GLLB-SC run on CdHg5Te6 (C2), +1% biaxial strain in the (001) plane finished: m_e* = 0.32 mₑ
GGA-PBEsol run on ordered Ge₁.₅Sn₁.₅N₄ (Pm) finished: m_e* = 0.16 mₑ
mBJ run on ordered AlAs₀.₁₂₅P₀.₁₂₅Sb₀.₇₅ (Amm2), sheared by +1.8% between the [001] and [100] axes finished: m_e* = 0.27 mₑ
revPBE run on vacancy-ordered double perovskite cesium tin(IV) bromide finished: m_e* = 0.68 mₑ
PW91 run on HfZr2O6 (C2), -3% uniaxial strain along [001], other dimensions held finished: m_e* = 0.64 mₑ
GGA-PBE run on CaHfTa₂O₈ (P2), -2.4% axial strain along [001] at fixed cross-section finished: m_e* = 1.40 mₑ
LAK run on ordered Cd₀.₅Hg₀.₅BeSe₂ (P3m1) finished: m_e* = 0.15 mₑ
r²SCAN run on BaPbSn₂O₆ (Amm2), (001) plane strained biaxially by -0.5% finished: m_e* = 0.26 mₑ
mBJ run on Zn₃InScO₆ (R3m) finished: m_e* = 0.39 mₑ
GGA-PBEsol run on ordered SrHf₀.₅Ti₀.₅O₃ (P4/m) finished: m_e* = 0.64 mₑ
LDA run on HgZnS2 (P3m1) finished: m_e* = 0.06 mₑ
GGA-PBEsol run on ordered CuIn₀.₇₅Ga₀.₂₅O₂ (P-3m1), (0001) plane strained biaxially by +1.5% finished: m_e* = 0.49 mₑ
GGA-PBE run on BaPbOS (R3m) finished: m_e* = 0.29 mₑ
GGA-PBEsol run on TlBiI₄ (Cmmm) finished: m_e* = 0.29 mₑ
WC run on rhombohedral perovskite potassium niobium oxide, (0001) plane strained biaxially by -0.8% finished: m_e* = 0.82 mₑ
GGA-PBE run on rutile hafnium dioxide (P4₂/mnm), [110] axis strained uniaxially by +1% finished: m_e* = 0.73 mₑ
GGA-PBEsol run on Pb₂ZrSnO₆ (P4mm) finished: m_e* = 0.34 mₑ
PBE+D3(BJ) run on CdSnZnO3 (P4mm) (remark: doubtful: the gap is so narrow that the bands may be inverted) finished: m_e* = 0.33 mₑ
GLLB-SC run on Rb₄Si₂GeCS₂ (Cm), [100] axis strained uniaxially by +0.8% finished: m_e* = 0.81 mₑ
LDA run on 8H-zinc(II) sulfide, (10-10) plane strained biaxially by -1% finished: m_e* = 0.16 mₑ; vs experiment: unstrained ZnS (phase not stated): electron mass = 0.28 m_e (at Γ)
r²SCAN run on ordered AlTe₀.₅Se₀.₅, ultrathin sheet finished: m_e* = 0.43 mₑ
r²SCAN run on Pb₂MgSe₂Te (P-3m1) finished: m_e* = 0.24 mₑ
GGA-PBE run on FeAsI (Pmn2₁) finished: m_e* = 1.52 mₑ
LDA run on hexagonal boron nitride finished: m_e* = 0.50 mₑ